| compound | space group | functional | formation enthalpy [eV/atom] |
|---|---|---|---|
| SrYAg | I4mm | DFT-r2SCAN | -0.11 |
| orthorhombic SrAcCoO4 | Ama2 | r2SCAN+U | -2.69 |
| orthorhombic BaAc2NpN5 | Immm | DFT-r2SCAN | -1.24 |
| monoclinic Tl2Pt5S6 | P21/c | DFT-r2SCAN | -0.55 |
| orthorhombic Ca2MnAlSe5 | Cmc21 | DFT-r2SCAN | -1.47 |
| orthorhombic NaGaOSe | Pmc21 | DFT-r2SCAN | -1.54 |
| tetragonal Sr2Ag4ZnGa3 | P-4m2 | DFT-r2SCAN | -0.29 |
| orthorhombic SrLa2H8 | Immm | DFT-r2SCAN | -0.69 |
| rhombohedral CdZr4(PO4)6 | R-3 | DFT-r2SCAN | -2.88 |
| rhombohedral Na3Ir(NO2)6 | R-3m | DFT-r2SCAN | -0.75 |
| tetragonal La2Pt4AuAs3 | P-4m2 | DFT-r2SCAN | -0.91 |
| triclinic C15H10BF2N3O2 | P-1 | r2SCAN+rVV10 | -0.28 |
| Y2MgGa2 | P4/mbm | DFT-r2SCAN | -0.64 |
| rhombohedral ordered Ba0.8Sr0.2HfO3 | R-3m | DFT-r2SCAN | -3.64 |
| hexagonal MgPd6In | P-6m2 | DFT-r2SCAN | -0.46 |
| orthorhombic Mn5Ir | Amm2 | DFT-r2SCAN | -0.21 |